Computed values

Calculations on Cs2TaO3F [I4mm, #107] with r2SCAN+rVV10 yield a net magnetic moment of 0.00 μB/atom.
With r2SCAN+rVV10, we obtain for MgIn2Te4 (magnesium indium telluride) [Pmn2_1, #31] a net magnetic moment of 0.00 μB/atom.